DFT results

1. BaMg2Pt2 [I4/mmm], wavelength: 633, thickness: 10: PBE chroma C* 2, share of sunlight that a flat surface absorbs 43 %, share of daylight that a film 10 nm thick passes 33 %, width of the hyperbolic range of photon energy 0.00 eV
2. CaY2Sn2 [P4/mbm], wavelength: 300, thickness: 10: PBE chroma C* 3, share of sunlight that a flat surface absorbs 50 %, share of daylight that a film 10 nm thick passes 28 %, width of the hyperbolic range of photon energy 0.00 eV
3. Sc2AlGe [Fm-3m], wavelength: 250, thickness: 10: PBEsol chroma C* 4, share of sunlight that a flat surface absorbs 35 %, share of daylight that a film 10 nm thick passes 23 %, width of the hyperbolic range of photon energy 0.00 eV
4. Pd4HgIn3 [P4/mmm], wavelength: 800, thickness: 10: PBEsol chroma C* 7, share of sunlight that a flat surface absorbs 31 %, share of daylight that a film 10 nm thick passes 47 %, width of the hyperbolic range of photon energy 0.00 eV
5. Ti2Ga6SiC [R-3m], wavelength: 532, thickness: 10: PBEsol chroma C* 3, share of sunlight that a flat surface absorbs 17 %, transmittance of daylight through a film 10 nm thick 10 %, width of the hyperbolic range of photon energy 0.00 eV, contrast of the reflectance between polarisations at 532 nm 12 points
6. CaPd2Sn [Fm-3m], wavelength: 633, thickness: 10: PBE chroma C* 14, share of sunlight that a flat surface absorbs 38 %, transmittance of daylight through a film 10 nm thick 44 %, width of the hyperbolic range of photon energy 0.00 eV, contrast of the reflectance between polarisations at 633 nm 0 points
7. CaCdSn2 [P4/mmm], wavelength: 532, thickness: 10: PBEsol chroma C* 3, share of sunlight that a flat surface absorbs 21 %, transmittance of daylight through a film 10 nm thick 26 %, width of the hyperbolic range of photon energy 0.00 eV, contrast of the reflectance between polarisations at 532 nm 15 points
8. MgRh6P4 [P-6m2], wavelength: 633, thickness: 10: PBE chroma C* 2, share of sunlight that a flat surface absorbs 49 %, transmittance of daylight through a film 10 nm thick 25 %, width of the hyperbolic range of photon energy 0.00 eV, contrast of the reflectance between polarisations at 633 nm 3 points, mean absorption of a small sphere in water from 400 to 700 nm 12.0 μm² per μm³
9. Pd2AlSi [Fm-3m], wavelength: 633, thickness: 10: PBEsol chroma C* 5, share of sunlight that a flat surface absorbs 35 %, transmittance of daylight through a film 10 nm thick 31 %, width of the hyperbolic range of photon energy 0.00 eV, contrast of the reflectance between polarisations at 633 nm 0 points, mean absorption of a small sphere in water from 400 to 700 nm 21.8 μm² per μm³
10. CsRh2As2 [I4/mmm], wavelength: 633, thickness: 10: r2SCAN+rVV10 chroma C* 5, share of sunlight that a flat surface absorbs 62 %, transmittance of daylight through a film 10 nm thick 34 %, width of the hyperbolic range of photon energy 0.08 eV, contrast of the reflectance between polarisations at 633 nm 7 points
11. Y2GeSbS2 [P-4m2], wavelength: 633, thickness: 10: PBEsol chroma C* 8, share of sunlight that a flat surface absorbs 48 %, transmittance of daylight through a film 10 nm thick 46 %, width of the hyperbolic range of photon energy 0.27 eV, contrast of the reflectance between polarisations at 633 nm 24 points
12. LaOs2Si2 [I4/mmm], wavelength: 633, thickness: 10: r2SCAN chroma C* 4, share of sunlight that a flat surface absorbs 52 %, transmittance of daylight through a film 10 nm thick 38 %, width of the hyperbolic range of photon energy 0.00 eV, contrast of the reflectance between polarisations at 633 nm 7 points